Task: estimate the HSE06 ΔSCF on r2SCAN+rVV10 geometries result for a Ti atom (in F3Ti; bonded to 3 F, and to 2 O of the surface) of the adsorbed product of the step O-H* + TiF4 → O-TiF3* + HF on hydroxylated anatase TiO2(001) surface (4.7 terminal OH/nm²) (coverage 0.78 per nm²) (remark: its lab check passed, but had no case like this; the real surface's full reconstruction is left out; its calibration, in a metal, may not carry over; the product may have lower forms; less sure, as electrons probably drifted into a level that the hole pulls down; less sure for a transition metal in a compound).
Answer: Ti 2p3/2 binding energy (referenced to the vacuum level of the adsorbate-free surface, calibrated to one measured line) 464.44 eV